With RPBE, we obtain for a 4-atom Nb cluster on bare cubic TaN(100), distorted (lowest form found, unreacted with the surface) (remark: the same calculation in r2SCAN+rVV10 missed its lab check; rests on an intact structure that is metastable against reacting with the surface; a soft, vacancy-free slab, unlike the real crystal) a per-atom dissociation energy of the supported cluster into isolated adatoms of 1.48 eV, a dissociation energy for loss of one atom as an isolated adatom of 2.63 eV, a formation energy per atom with respect to bulk metal of 1.17 eV, a mean adsorption energy per atom relative to free atoms (positive = exothermic) of 5.21 eV and an energy to split into supported clusters of 2 and 2 atoms of 2.35 eV.
With r2SCAN+rVV10, we obtain for 4-atom Pd cluster on the Ir(111) surface (most stable configuration found, no reaction with the surface) (remark: this method missed its lab check) a per-atom dissociation energy of the supported cluster into isolated adatoms of 0.23 eV, a dissociation energy for loss of one atom as an isolated adatom of 0.36 eV, a mean adsorption energy per atom relative to free atoms (positive = exothermic) of 4.24 eV and an energy to split into supported clusters of 2 and 2 atoms of 0.54 eV.